Crystal; System; Functional; Remark; Result
cleavage of the Si–O bond in the Sn silicate model cluster Si(OH)3-OSn(OH)3 by aqueous HF2⁻; 3 further explicit waters, etchant at 1 mol/L, associative path; r2SCAN-D4/SMD//B3LYP-D4; "this method missed its lab check; in ωB97M-V/SMD it lies below a neighboring minimum, so is no barrier from that side; includes the metal's uptake of water; the metal may hold too few waters; forms with a further bridge, which can be much lower, were left out"; G_rel of the 2nd TS (H transfer, 25 °C, reference: reactants at infinite separation) -39.0 kJ/mol
Cl loss from HfCl2* to give HfCl* and Cl* on the Si-terminated (210) facet of HfSi (axis convention b < c < a); -; harmonic transition-state theory on RPBE//rev-vdW-DF2; -; "decadic logarithm of the forward rate coefficient in s⁻¹ at 200 °C 0.3; decadic logarithm of the forward rate coefficient in s⁻¹ at 300 °C 2.6; decadic logarithm of the forward rate coefficient in s⁻¹ at 400 °C 4.2; log₁₀(k_−1/s⁻¹), reverse step, per site with θ = 1 for each reacting adsorbate, T = 300 °C 10.8"
a-InGaZnO (In:Ga:Zn = 4:1:1); "In atom (neighbours O at 2.04, 2.08, 2.09 and 2.09 Å; H at 2.21 Å; nearest metal Zn at 3.12 Å; 2.21 Å from the defect) at interstitial H (charge 0; as H on metal; nearest metals Zn at 2.0 Å, In at 2.2 Å, Zn at 2.6 Å, In at 2.8 Å and In at 3.1 Å)"; LAK on r2SCAN geometries; "a learned potential made the glass; the structure isn't a minimum in HSE06; the isotropic part lacks core polarization; this form is never the stable one in HSE06"; "Fermi contact term for ¹¹⁵In -281 MHz; smallest-magnitude principal value of the ¹¹⁵In hyperfine tensor -259 MHz; ¹¹⁵In A-tensor principal value (middle by absolute value) -289 MHz; ¹¹⁵In HFCC (largest-magnitude principal component) -294 MHz"
electron-impact dissociative attachment of RhFCl2 gas forming RhFCl and Cl⁻; -; CCSD(T)//ωB97X-D3(BJ); not checked against measurements; thermodynamic threshold energy at 0 K -1.50 eV
gaseous AlCl(NH2)2; name: diamidochloroaluminium; PBE0-D3(BJ)//ωB97X-D3(BJ); -; ionization energy without geometry relaxation 9.39 eV
Cl occupying the oxygen site in amorphous 4:2:3 In-Ga-Zn oxide; at an O site originally bonded to In at 2.10 Å, In at 2.11 Å, In at 2.18 Å, Fermi level at the conduction band minimum, against ½Cl2 and ½O2; HSE06; "a learned potential made the glass; not checked against measurements; one site in one model; may include the glass's own relaxation; includes a lasting rearrangement of the glass"; defect formation energy E^f[X^q] for q = -1 3.54 eV
pristine W(110); "H2 adsorbed on a full inhibitor layer of butanal (bound by butanal → C4H7O* + ½ H2; 4.0 per nm²), 1.48 nm² cell, gas at 10 Pa"; transition-state theory on optB88-vdW//r2SCAN+rVV10; r2SCAN+rVV10 missed its lab check on layers' densities and losses; log10 of the equilibrium fractional coverage of the molecular (non-dissociated) precursor state at 250 °C, ignoring its reactions -8.0
amorphous Ga-Zn-O with Ga:Zn = 1:1; "O atom (bonded to 1 Ga and 2 Zn; 3.42 Å from the defect) at an O vacancy holding one H (charge -1; as H on metal; the missing O was bonded to 2 Ga and 2 Zn; nearest metals Ga at 1.5 Å, Ga at 1.6 Å, Zn at 1.9 Å, Zn at 2.4 Å and Zn at 2.9 Å)"; r²SCAN; "such values missed their lab check; a learned potential made the glass; metals trap two of the electrons, and in HSE06 such forms are almost never as stable as charge +1"; "¹⁷O quadrupolar coupling constant C_Q -3.67 MHz; ηQ 0.72"